First-principles data

evGW0@r2SCAN run on Mg2Hg4SeS5 [#8] finished: calculated electronic band gap = 1.6 eV
GFN1-xTB (tight binding) run on Ga4AlSbAs4 [R3m] finished: mean atomic volume = 24 Å³ per atom
DFT (PBEsol) run on Ga4PSb3 [#160] (remark: without LO-TO splitting) finished: highest Γ-point phonon frequency = 337 cm⁻¹
hybrid DFT (HSE06) run on Cs4Sn3PbSb4 [#156] finished: a-axis lattice constant = 9.079 Å, c = 7.064 Å, calculated density = 5.210 g cm⁻³, avg. NN distance r_NN = 3.224 Å, shortest Pb–neighbor distance in the first coordination shell = 3.008 Å, longest Pb bond length in the first coordination shell = 3.008 Å
DFT (r2SCAN) run on InScAl3N5 [#160], uniaxial strain ε = -1.2% along [0001] (remark: without LO-TO splitting) finished: highest Γ-point phonon frequency = 842 cm⁻¹
hybrid DFT (HSE06) run on TiMoC [#157] (remark: doubtful: it includes the strain energy of another functional's geometry) finished: formation energy per atom = -0.6 eV per atom
MACE-MPA-0 (machine-learned potential) run on Ti6GaC [#148] finished: elastic modulus C44 = 34.48 GPa, Hill-averaged Poisson ratio = 0.346, v_L (polycrystal) = 5.973 km/s, S-wave velocity of the polycrystalline material = 2.897 km/s, elastic Debye temperature θ_D = 389.6 K
PBEsol+DMFT run on V2CGe MAX phase, at p = 9 GPa finished: largest screened d-shell local moment in the paramagnetic phase = 0.140 Bohr magnetons, largest unscreened (instantaneous) d-shell local moment = 1.777 Bohr magnetons, mass enhancement factor = 1.178
DFT (r2SCAN) run on KTlS3 [#36], sheared by +2.25% between the [001] and [010] axes (remark: without LO-TO splitting) finished: highest Γ-point phonon frequency = 460 cm⁻¹
Stillinger-Weber (force field) run on HgZn2Te3 [C2221] finished: wavenumber of the lowest-lying optical phonon at the Brillouin zone centre (negative if imaginary) = 51.55 cm⁻¹
DFT (PBEsol) run on ZrCoGe2Si2 [#160] finished: basal-plane ρλ = 22.00 10⁻¹⁶ Ω m², ρ_0λ along c = 15.97 10⁻¹⁶ Ω m², Hill-averaged Poisson ratio = 0.279, v_L (polycrystal) = 6.169 km/s, S-wave velocity of the polycrystalline material = 3.413 km/s, elastic Debye temperature θ_D = 448.8 K
DFT (r2SCAN) run on CrFe2Ni [#123], at p = 2.5 GPa (remark: doubtful) finished: calculated electronic band gap = 0.0 eV